First-principles data

Within DFT (PBE), TaW₂ [Fmmm] is found to have a N(E) within ~0.2 eV of EF of 0.456 states/eV per atom and a mean magnitude of the group velocity on the Fermi surface of 7.474 10⁵ m/s.
α-Ti [P63/mmc] was studied in DFT (PBEsol), where its N(E) within ~0.2 eV of EF equals 1.060 states/eV per atom, its mean magnitude of the group velocity on the Fermi surface equals 2.769 10⁵ m/s and its energy relative to bcc equals -103.4 meV atom⁻¹.